Simulation summary

| Formula | Symmetry | Case | Functional | Remark | Result |
|---|---|---|---|---|---|
| rhombohedral ZrHf2N2 | R3m | neutral Hf-site vacancy (site 1 of 2), simulation box of 35 atoms | DFT (PBEsol) | doubtful: the average over energy may be far from the value at the Fermi level itself, and can even change the other way | density of states within about 0.4 eV of the Fermi level 0.576 states/eV per atom |
| orthorhombic Zn4CdSe3Te2 | Imm2 | - | PET-OMat-S (machine-learned potential) | without LO-TO splitting | highest zone-center phonon frequency 211 cm-1 |